When VCrTe3 (R-3) is calculated with LAK, the DOS near E_F (about ±0.4 eV) is 0.437 states/eV per atom, the degree of spin polarisation around E_F is 84.53 % and the largest on-site spin moment is 3.446 μ_B.

We ran GGA-PBEsol on hexagonal MgYTl (#189) and found that its DOS near E_F (about ±0.4 eV) is 0.338 states/eV per atom.

We ran r²SCAN on a neutral vacancy on the zirconium sublattice (14-fold site) in monoclinic Zr₂TiPtSi₄ (#6) (32-atom supercell) (remark: doubtful: the average over energy may be far from the value at the Fermi level itself, and can even change the other way) and found that its DOS near E_F (about ±0.4 eV) is 0.478 states/eV per atom.

When orthorhombic AgCd₂AlTe₄ (#25) is calculated with r²SCAN+D3(BJ)-ATM, the DOS near E_F (about ±0.4 eV) is 0.020 states/eV per atom.

We ran GGA-PBEsol on N substituting for C (site 1 of 3) in Si3C (P3m1) (16.7% N) and found that its DOS near E_F (about ±0.4 eV) is 0.232 states/eV per atom.

We ran LDA on trigonal HfTaNbC₃ (#164) and found that its DOS near E_F (about ±0.4 eV) is 0.279 states/eV per atom.

When neutral hydrogen in an interstitial position in anti-rutile dititanium nitride (24-atom supercell) is calculated with GGA-PBE, the DOS near E_F (about ±0.4 eV) is 0.494 states/eV per atom.

We ran GGA-PBE on neutral antisite titanium on the gold sublattice in alpha-TiAu (32-atom supercell) and found that its DOS near E_F (about ±0.4 eV) is 0.786 states/eV per atom.

When neutral antisite silicon on the cobalt sublattice in fluorite-type cobalt disilicide (24-atom supercell) is calculated with LDA, the DOS near E_F (about ±0.4 eV) is 0.246 states/eV per atom.

We ran r²SCAN+rVV10 on a neutral Si vacancy in NiSi (Pmmn) (32-atom cell) and found that its DOS near E_F (about ±0.4 eV) is 0.209 states/eV per atom.

We ran r²SCAN on KBi2 (Fd-3m) (remark: doubtful: the k-mesh, or the interpolation on it, may be too coarse) and found that its DOS near E_F (about ±0.4 eV) is 0.310 states/eV per atom.

When MoSi7C8 (R3m) is calculated with GGA-PBE, the DOS near E_F (about ±0.4 eV) is 0.144 states/eV per atom.

When Ti2GeSi3 (P2/c) is calculated with GGA-PBE, the DOS near E_F (about ±0.4 eV) is 0.357 states/eV per atom.

We ran rev-vdW-DF2 on a neutral vacancy on the silicon sublattice (site 4 of 5) in monoclinic Pt₇PdGeSi₇ (#6) (32-atom supercell) and found that its DOS near E_F (about ±0.4 eV) is 0.245 states/eV per atom.

We ran LAK on Pt substituting for Pd (site 1 of 2) in HfTaPd2Si4 (Pm) (under -1% of biaxial strain in the (100) plane (on the ordered crystal's own axes), 25% Pt) and found that its DOS near E_F (about ±0.4 eV) is 0.342 states/eV per atom.

When trigonal PtSSe (#164) is calculated with vdW-DF-C09, the DOS near E_F (about ±0.4 eV) is 0.204 states/eV per atom.

We ran r²SCAN+SOC on a bismuth dopant on a tantalum site in trigonal TiTaNb₂N₄ (#156) (1 of 4 replaced) and found that its DOS near E_F (about ±0.4 eV) is 0.307 states/eV per atom.

When a neutral selenium self-interstitial in 1T-titanium diselenide (27-atom supercell) is calculated with r²SCAN+D3(BJ)-ATM, the DOS near E_F (about ±0.4 eV) is 0.354 states/eV per atom.

We ran r²SCAN on a zinc dopant on an aluminum site in monoclinic Cu₃Al (#11) (doped with 12.5% zinc) and found that its DOS near E_F (about ±0.4 eV) is 0.269 states/eV per atom.

We ran r²SCAN on monoclinic Ti₅CN₄ (#12) and found that its DOS near E_F (about ±0.4 eV) is 0.344 states/eV per atom.

When tetragonal Nb₄C₅ (#87) is calculated with GGA-PBE, the DOS near E_F (about ±0.4 eV) is 0.404 states/eV per atom.

When a titanium dopant on a zirconium site (site 3 of 3) in trigonal HfZrN₂ (#156) (doped with 16.7% titanium) is calculated with optB88-vdW, the DOS near E_F (about ±0.4 eV) is 0.338 states/eV per atom.

We ran GGA-PBE on neutral antisite arsenic on the phosphorus sublattice (site 1 of 3) in monoclinic Nb₂AsP (#8) (36-atom supercell) and found that its DOS near E_F (about ±0.4 eV) is 0.293 states/eV per atom.

We ran GGA-PBE on a neutral Te vacancy (next to 4 La and 1 Lu) in a sheet of LuLaTe6 (32-atom cell) (remark: doubtful) and found that its DOS near E_F (about ±0.4 eV) is 0.249 states/eV per atom.

We ran optB88-vdW on hexagonal TaMoTe₄ (#187) and found that its DOS near E_F (about ±0.4 eV) is 0.431 states/eV per atom.

When a neutral vacancy on the silver sublattice in cubic Na₃AgIn₂ (#227) (24-atom supercell) is calculated with GGA-PBEsol, the DOS near E_F (about ±0.4 eV) is 0.353 states/eV per atom.

When an arsenic dopant on a nitrogen site in titanium nitride (1 of 16 replaced) is calculated with GGA-PBEsol, the DOS near E_F (about ±0.4 eV) is 0.418 states/eV per atom.

We ran GGA-PBEsol on orthorhombic TbAl₄ (#74) (remark: doubtful) and found that its DOS near E_F (about ±0.4 eV) is 1.308 states/eV per atom and its degree of spin polarisation around E_F is -77.60 %.

We ran rev-vdW-DF2 on a neutral Ta vacancy in TaWTe4 (P-6m2) (24-atom cell) (remark: doubtful) and found that its DOS near E_F (about ±0.4 eV) is 0.305 states/eV per atom.

When neutral hydrogen in an interstitial position in cubic MoCoSi (#216) (24-atom supercell) is calculated with GGA-PBEsol (remark: doubtful), the DOS near E_F (about ±0.4 eV) is 0.918 states/eV per atom and the degree of spin polarisation around E_F is 19.23 %.

We ran r²SCAN on a neutral Zr-on-Mo antisite in ZrMoSe4 (P-6m2) (24-atom cell) and found that its DOS near E_F (about ±0.4 eV) is 0.381 states/eV per atom.

When Fe substituting for Co in CoSe (P-3m1) (1 in 18) is calculated with LDA (remark: doubtful), the DOS near E_F (about ±0.4 eV) is 0.954 states/eV per atom.